| formula | space group | system | theory | remark | surface energy per unit area [J/m2] |
|---|---|---|---|---|---|
| KTlBr2 | P-3m1 | (11-20) surface, 4.5 Å film | PET-OMat-S (machine-learned potential) | - | 0.12 |
| HfNi4As2 | P42/mnm | (001) face, t_film = 7.5 Å | GGA-PBE | - | 1.50 |
| MoN | P63/mmc | (10-10) face, t_film = 7.4 Å | GGA-PBE | - | 2.00 |
| Sn2Si3CGe4 | Cm | (010) face, t_film = 7.8 Å | PW91 | doubtful: it includes the strain energy of another functional's geometry | 0.66 |